First-principles data

With PBEsol, we obtain for Co (space group Fm-3m) (in tension along [100], other stresses relaxed) a total magnetization per 1-atom cell under 0% tensile strain of 1.61 μB, a total magnetization per 1-atom cell under 1% tensile strain of 1.61 μB, a total magnetization per 1-atom cell under 2.5% tensile strain of 1.62 μB, a total magnetization per 1-atom cell under 5% tensile strain of 1.62 μB, a total magnetization per 1-atom cell under 7.5% tensile strain of 1.64 μB and a total magnetization per 1-atom cell under 10% tensile strain of 1.66 μB.